Calculated properties

Formula & Symmetry & System & Method & Remark & Result \\
\hline
free-standing brookite TiO$_2$ nanosheet with (100) faces and 6 cation layers & - & indexed on a 9.2 × 5.4 × 5.1 Å cell, at -2% biaxial strain, bare & r2SCAN+rVV10 & not checked against measurements & CN_eff (cation layer 1 from the surface, two-face average) 4.4; CN_eff (cation layer 2 from the surface, two-face average) 5.9; CN_eff (cation layer 3 from the surface, two-face average) 5.8 \\
MgO & Fm-3m & Hg on Mg's site, in its lowest form at each charge & HSE06 hybrid DFT & not checked against measurements & Ω$_{rel}$ for q = +1 with E$_F$ at the valence-band maximum 10.7 Å^3; V$_{rel}$ (q = +1, E$_F$ = CBM) 21.1 Å^3 \\